Simulation summary

Within PET-OMat-S (machine-learned potential), Ga2Al3PAs4 (R3m) (remark: without LO-TO splitting) is found to have a highest zone-center phonon frequency of 424 cm⁻¹.

Within DFT-r2SCAN, HgZnSe₂ (P6₃mc) (remark: doubtful: the gap is so narrow that the bands may be inverted) is found to have a hole mass (harmonic mean over directions) of 0.082 m_e.

Within r2SCAN+D3(BJ), Au₃SbSeTe₃ (R3m) is found to have a formation energy of 0.07 eV per atom.

Within WC, SnBiF₅ (C2/c) is found to have a mean electron effective mass of 0.50 electron masses.

Within DFT-r2SCAN, MgSc₂SnN₄ (I-42m) is found to have a static dielectric constant of 10.6.

InAl₃P₃Sb (R3m) was studied in DFT-r2SCAN, where its mean electron effective mass equals 0.34 electron masses.

Sc₃ZnAl₂ (P4/mmm) ((110) biaxial strain, ε = -1.5%) was studied in DFT-HSE06, where its volume equals 18.6 Å³ per atom.

Al₂NP (P3m1) (at a pressure of 2.5 GPa) was studied in DFT-HSE06, where its calculated smallest direct gap equals 0.337 eV.

Within DFT-HSE06, CaScCu₂Pb₂ (P-3m1) (ε_biax = +1.5% in the (0001) plane, all other strains zero) (remark: doubtful) is found to have an energy relative to the unstrained cell of 5.118 meV/atom.

Within DFT-r2SCAN, W2NbB2 (P4/mbm) is found to have a volume of 11.8 Å³ per atom.

Within DFT-r2SCAN, HfZr₂TiO₈ (Pm) is found to have a lattice constant a of 6.357 Å, a lattice constant b of 3.959 Å, a lattice constant c of 9.488 Å, a density of 3.733 g/cm³, a mean distance to the nearest neighbour of 1.936 Å and a β of the conventional cell of 90.07 °.

Within HSEsol, ScZr₄In (Cmmm) is found to have a volume of 22.5 Å³ per atom.